DFT results

| Formula | Symmetry | System | Functional | Remark | Result |
|---|---|---|---|---|---|
| Sc₃NiPt₂In₃ | P6̄2m | - | r²SCAN | - | nearest neighbours (Ni–In) 2.59 Å; nearest neighbours (Pt–In) 2.84 Å; nearest neighbours (Sc–Pt) 2.86 Å |
| BaPdCr₂O₈ | P3̄ | - | r²SCAN | - | bulk over shear modulus 1.13; longitudinal sound speed 3.77 km/s; transverse sound speed 2.40 km/s; mean sound speed 2.64 km/s; Debye temperature 319 K; minimum lattice thermal conductivity 0.79 W/(m K) |
| La₂Pd₃ZnSb₄ | P4̄m2 | 121Sb Mössbauer resonance | r²SCAN | - | mean isomer shift against InSb 0.56 mm/s |
| NaCuThSe₃ | Cmcm | - | r²SCAN + spin-orbit coupling | - | valence spin splitting 0.00 meV; valence spin splitting coefficient α 0.00 eV Å; conduction spin splitting 0.00 meV; conduction spin splitting coefficient α 0.00 eV Å |
| Ca₈Au₂N₃ | C2/m | - | r²SCAN | - | elastic constant (C11) 83.7 GPa; elastic constant (C12) 20.5 GPa; elastic constant (C13) 31.9 GPa; elastic constant (C22) 80.1 GPa; elastic constant (C23) 37.5 GPa; elastic constant (C33) 82.3 GPa |
| La₆RhAu₂C | P2₁/c | - | r²SCAN | - | electrons per atom (filled shells, Au 5d) 9.5; band centre from the Fermi level (filled shells, Au 5d) -4.91 eV; electrons per atom (filled shells, C 2p) 3.1; band centre from the Fermi level (filled shells, C 2p) -1.80 eV |
| Ba2ZnSn7 | P-4m2 | - | r²SCAN | - | absorption of a small sphere in water (400 to 700 nm) 12 μm²/μm³; absorption of a small sphere in water (700 to 1350 nm) 3.2 μm²/μm³ |
| Sr2Pt2Cu | Immm | - | r²SCAN | metallic, and in good metals electrons carry most of the heat | electronic thermal conductivity by Wiedemann Franz at 300 K 57 W/(m K); bulk over shear modulus 2.32; longitudinal sound speed 3.64 km/s; transverse sound speed 1.90 km/s; mean sound speed 2.13 km/s; Debye temperature 224 K; minimum lattice thermal conductivity 0.52 W/(m K) |
| Mg₂Rh₅ZnAs₂ | P4/mbm | - | r²SCAN | - | states at the Fermi level per eV per atom of its element (Rh 4d) 0.33; states at the Fermi level per eV per atom of its element (Zn 3d) 0.007; states at the Fermi level per eV per atom of its element (As 4s) 0.047; states at the Fermi level per eV per atom of its element (As 4p) 0.16 |
| YAgAuZn | F-43m | - | r²SCAN | - | mean Bader basin volume (Y) 14.8 Å³; mean Bader basin volume (Ag) 20.0 Å³; mean Bader basin volume (Au) 24.9 Å³; mean Bader basin volume (Zn) 18.1 Å³ |
| Rb₃CeY₂S₆ | C2/m | - | r²SCAN+rVV10 shifted to the HSE06 gap | - | refractive index at long wavelengths 1.99; electronic permittivity 3.96; refractive index at 589 nm 2.04; birefringence at long wavelengths 0.072; birefringence at 589 nm 0.083; Abbe number 27 |
| Ac₂CoFeO₆ | P4/mmm | - | r²SCAN | - | mean spins with what they induce (Fe) 4.96 μB |
| Ba₂Sn₂S₅ | C2/m | - | r²SCAN+rVV10 | - | band centre from the Fermi level (filled shells, S 3p) -3.14 eV |
| Ag₂CuBr₆ | P2₁/c | - | r²SCAN+U+rVV10 | - | states at the Fermi level per eV per atom of its element (Ag 4d) 0.053; states at the Fermi level per eV per atom of its element (Cu 3d) 0.018; states at the Fermi level per eV per atom of its element (Br 4p) 0.071 |
| Na2PbCdTe4 | I-4 | - | r²SCAN+rVV10 | - | band centre from the valence band top (filled shells, Te 5s) -10.28 eV; electrons per atom (filled shells, Te 5p) 4.8; band centre from the valence band top (filled shells, Te 5p) -1.49 eV |
| FeP3 | P-1 | - | r²SCAN | - | shear modulus 135 GPa; Young's modulus 313 GPa; Poisson ratio 0.16; density 4.50 g/cm³; hydrostatic bulk modulus 152 GPa; universal anisotropy index 0.23 |